Simulation summary

Within DFT-HSE06, Al₃CuNiPtZr₃ (P6̄) (remark: without LO-TO splitting) is found to have a highest Γ-point phonon frequency of 346 cm⁻¹.
CrInCs₂Cl₆ (Fm3̄m) was studied in PET-OMat-S (machine-learned potential) (remark: not the ground state; without LO-TO splitting), where its highest Γ-point phonon frequency equals 267 cm⁻¹.
Si (C2/m) (+3.6% biaxial strain in the (010) plane) was studied in DFT-HSE06 (remark: without LO-TO splitting), where its highest Γ-point phonon frequency equals 514 cm⁻¹. As measured, unstrained Si (diamond, Fd-3m) has a highest zone-centre phonon of 520.2 cm⁻¹ (single crystal, 298 K, Raman scattering).
LiRb₂I₃Br₆ (C2/m) was studied in PET-OMAD-S (machine-learned potential) (remark: without LO-TO splitting), where its highest Γ-point phonon frequency equals 423 cm⁻¹.
NbCuAl (Imma) was studied in MACE-MPA-0 (machine-learned potential) (remark: without LO-TO splitting), where its highest Γ-point phonon frequency equals 447 cm⁻¹.
VHfTi₂N₄ (R3m) was studied in PET-OMat-S (machine-learned potential) (remark: without LO-TO splitting), where its highest Γ-point phonon frequency equals 574 cm⁻¹.
Within PET-MAD-S 1.6 (machine-learned potential), Ir₂RuWO₈ (Cmm2) (remark: without LO-TO splitting) is found to have a highest Γ-point phonon frequency of 747 cm⁻¹.
Within EAM (force field), Cu₂PtCo₂ (R3̄m) (remark: without LO-TO splitting) is found to have a highest Γ-point phonon frequency of 273 cm⁻¹.
Within DFT-PBEsol, Mg₃AuCa (I4mm) (remark: without LO-TO splitting) is found to have a highest Γ-point phonon frequency of 270 cm⁻¹.
Within DFT-PBEsol, Nb7Ge (Pm-3) (remark: without LO-TO splitting) is found to have a highest Γ-point phonon frequency of 249 cm⁻¹.
Within DFT-PBEsol, Ag₂CsBr₃ (Cmcm) (remark: without LO-TO splitting) is found to have a highest Γ-point phonon frequency of 186 cm⁻¹.
ZrZnCu₂SSe₃ (P1) was studied in PET-MAD-S 1.6 (machine-learned potential) (remark: without LO-TO splitting), where its highest Γ-point phonon frequency equals 355 cm⁻¹.
NiPt₅Fe₆ (Immm) was studied in DFT-PBEsol (remark: without LO-TO splitting), where its highest Γ-point phonon frequency equals 259 cm⁻¹.
Co₄LaSi (Cmmm) was studied in MACE-MPA-0 (machine-learned potential) (remark: without LO-TO splitting), where its highest Γ-point phonon frequency equals 363 cm⁻¹.
OsBa₂P₂ (I4/mmm) was studied in MACE-MPA-0 (machine-learned potential) (remark: without LO-TO splitting), where its highest Γ-point phonon frequency equals 391 cm⁻¹.
Within PET-OMAD-S (machine-learned potential), TlIn₂RbSe₄ (P6̄m2) (remark: without LO-TO splitting) is found to have a highest Γ-point phonon frequency of 200 cm⁻¹.
Within DFT-PBEsol, GaAl4N5 (I-4) (+1% uniaxial strain along [110]) (remark: without LO-TO splitting) is found to have a highest Γ-point phonon frequency of 717 cm⁻¹.
Within PET-OMat-S (machine-learned potential), TaV2MoO6 (R3) (remark: doubtful: it relaxed to a cell whose proportions differ from the given one's by over 8%; without LO-TO splitting) is found to have a highest Γ-point phonon frequency of 667 cm⁻¹.
ordered Mg₀.₄Cd₀.₄Zn₀.₂Te (Imm2) was studied in PET-OMat-S (machine-learned potential) (remark: without LO-TO splitting), where its highest Γ-point phonon frequency equals 276 cm⁻¹.
Within PET-OMAD-S (machine-learned potential), Ga₂In₄P₃As₃ (P3m1) (remark: without LO-TO splitting) is found to have a highest Γ-point phonon frequency of 350 cm⁻¹.
MoRhCo6 (P4/mmm) was studied in PET-OMat-S (machine-learned potential) (remark: without LO-TO splitting), where its highest Γ-point phonon frequency equals 222 cm⁻¹.
Within GFN1-xTB (tight binding), Pd7Al (I4/mmm) (remark: without LO-TO splitting) is found to have a highest Γ-point phonon frequency of 195 cm⁻¹.
Within DFT-PBEsol, GaNi₂BiO₆ (R3) (remark: without LO-TO splitting) is found to have a highest Γ-point phonon frequency of 550 cm⁻¹.
Within MACE-MPA-0 (machine-learned potential), Ga₄Ti₂Hf (Immm) (remark: without LO-TO splitting) is found to have a highest Γ-point phonon frequency of 260 cm⁻¹.
AgZrHf (I4mm) was studied in N12 (remark: without LO-TO splitting), where its highest Γ-point phonon frequency equals 183 cm⁻¹.
Within PET-OMAD-S (machine-learned potential), Sb₂S₂Te (I4/mmm) (remark: without LO-TO splitting) is found to have a highest Γ-point phonon frequency of 286 cm⁻¹.
Within PET-OMat-S (machine-learned potential), Ni₂Pd₂PtFe₃ (Amm2) (remark: without LO-TO splitting) is found to have a highest Γ-point phonon frequency of 263 cm⁻¹.
In6P3AsSb2 (P3m1) was studied in DFT-PBEsol (remark: without LO-TO splitting), where its highest Γ-point phonon frequency equals 310 cm⁻¹.
Within PET-OMAD-S (machine-learned potential), Zr₂HfN₂ (Immm) (remark: without LO-TO splitting) is found to have a highest Γ-point phonon frequency of 550 cm⁻¹.
Within PET-MAD-S 1.6 (machine-learned potential), ZnCu₂AuSc₄ (R3̄m) (remark: without LO-TO splitting) is found to have a highest Γ-point phonon frequency of 228 cm⁻¹.
Within PET-OMat-S (machine-learned potential), AgGe₂As₃ (Cc) (remark: without LO-TO splitting) is found to have a highest Γ-point phonon frequency of 254 cm⁻¹.
Ga₅Sb₃S (P6₃/mcm) was studied in PET-OMAD-S (machine-learned potential) (remark: without LO-TO splitting), where its highest Γ-point phonon frequency equals 233 cm⁻¹.